DFT results

Formula & System & Functional & Remark & 0 K thermochemical threshold energy [eV] \\
\hline
the gas-phase dissociative electron attachment e⁻ + Ir(PH3) → Ir⁻ + PH3 & - & CCSD(T)//ωB97X-D3(BJ) & not checked against measurements & 0.52 \\
gas-phase negative ion formation via e⁻ + BClBr → BBr + Cl⁻ & - & r²SCAN-D4//ωB97X-D3(BJ) & not checked against measurements & 0.40 \\
the gas-phase dissociative ionization e⁻ + MoCp(CO) → Mo(CO)⁺ + Cp + 2 e⁻ & - & CCSD(T)//ωB97X-D3(BJ) & not checked against measurements; a large triples correction; a ground state's spin is unsure & 10.61 \\
the gas-phase dissociative ionization e⁻ + IF7 → IF6 + F⁺ + 2 e⁻ & - & r²SCAN-D4//ωB97X-D3(BJ) & not checked against measurements & 18.94 \\
gas-phase negative ion formation via e⁻ + ZrH$_{2}$F → ZrH$_{2}$ + F⁻ & - & r²SCAN-D4//ωB97X-D3(BJ) & not checked against measurements & 3.57 \\
the gas-phase dissociative ionization e⁻ + SiCl3(OSiMe3) → SiCl2(OSiMe3) + Cl⁺ + 2 e⁻ & - & PBE0-D3(BJ)//ωB97X-D3(BJ) & not checked against measurements & 17.68 \\
process TaCl(g) + e⁻ → Ta(g) + Cl⁺(g) + 2e⁻ & - & PBE0-D3(BJ)//ωB97X-D3(BJ) & not checked against measurements; a ground state's spin is unsure; an atom's spin-orbit lowering may be too small & 17.30 \\
gas-phase reaction e + CHFBr$_{2}$ → CFBr$_{2}$ + H⁺ + 2e & - & PBE0-D3(BJ)//ωB97X-D3(BJ) & - & 17.56 \\
electron-impact ion-pair formation from gas-phase IrCl2(NH2) producing IrCl2⁻ and NH2⁺ & - & ωB97M-V//ωB97X-D3(BJ) & not checked against measurements & 10.60 \\
dissociative electron ionisation of an isolated ZrS$_{2}$ molecule into ZrS⁺, atomic sulfur and 2 outgoing electrons & - & B2GP-PLYP-D3(BJ)//ωB97X-D3(BJ) & not checked against measurements & 12.02 \\
dissociative electron ionisation of an isolated TaCl$_{4}$(O$_{2}$CH) molecule into TaCl$_{3}$(O$_{2}$CH)⁺, atomic chlorine and 2 outgoing electrons & - & B2GP-PLYP-D3(BJ)//ωB97X-D3(BJ) & not checked against measurements & 10.86 \\
the gas-phase ion-pair formation e⁻ + SiCl2(NH2) → SiCl(NH2)⁺ + Cl⁻ + e⁻ & - & B2GP-PLYP-D3(BJ)//ωB97X-D3(BJ) & not checked against measurements & 8.06 \\
the gas-phase ion-pair formation e⁻ + NHiPr → NiPr⁺ (rearranged) + H⁻ + e⁻ & parent molecule: isopropylaminyl radical & CCSD(T)//ωB97X-D3(BJ) & not checked against measurements & 9.41 \\
gas-phase dissociative ionization e⁻ + SnH(NMe2)2 → SnH(NMe2)⁺ + NMe2 + 2 e⁻ & - & PBE0-D3(BJ)//ωB97X-D3(BJ) & not checked against measurements & 8.60 \\
the gas-phase dissociative electron attachment e⁻ + AlMe2(OPh) → AlMe(OPh) + CH3⁻ & - & r²SCAN-D4//ωB97X-D3(BJ) & not checked against measurements & 3.40 \\
gas-phase reaction e + SeO$_{2}$Cl$_{2}$ → SeO$_{2}$Cl + Cl⁺ + 2e & - & r²SCAN-D4//ωB97X-D3(BJ) & not checked against measurements & 14.96 \\
gas-phase dissociative ionization e⁻ + c-C4H8 → C4H7⁺ (SMILES [CH]1CCC1) + H + 2 e⁻ & parent molecule: cyclobutane & PBE0-D3(BJ)//ωB97X-D3(BJ) & - & 11.00 \\
gas-phase dissociative ionization e⁻ + WCp(NO) → WCp⁺ + NO + 2 e⁻ & - & B2GP-PLYP-D3(BJ)//ωB97X-D3(BJ) & not checked against measurements; a ground state's spin is unsure & 9.98 \\
gas-phase dissociative ionization e⁻ + SiMe2(iPr) → SiMe2⁺ + iPr + 2 e⁻ & - & PBE0-D3(BJ)//ωB97X-D3(BJ) & not checked against measurements & 10.01 \\
the gas-phase dissociative electron attachment e⁻ + Ir(acac)(C4H6) → Ir(C4H6)⁻ + acac & acac: acetylacetonato, ligand: butadiene & B2GP-PLYP-D3(BJ)//ωB97X-D3(BJ) & not checked against measurements & 4.23 \\
the gas-phase dissociative electron attachment e⁻ + ZrCl(NMe2) → Zr(NMe2) + Cl⁻ & - & ωB97M-V//ωB97X-D3(BJ) & not checked against measurements; a ground state's spin is unsure & 1.59 \\
the gas-phase dissociative ionization e⁻ + ClO3 → ClO2 + O⁺ + 2 e⁻ & - & PBE0-D3(BJ)//ωB97X-D3(BJ) & not checked against measurements & 15.47 \\
gas-phase dissociative ionization e⁻ + GaCpCl2 → GaCpCl⁺ + Cl + 2 e⁻ & - & PBE0-D3(BJ)//ωB97X-D3(BJ) & not checked against measurements & 10.61 \\
gas-phase dissociative ionization e⁻ + WCl5(PMe3) → WCl4(PMe3)⁺ + Cl + 2 e⁻ & - & r²SCAN-D4//ωB97X-D3(BJ) & not checked against measurements & 10.02 \\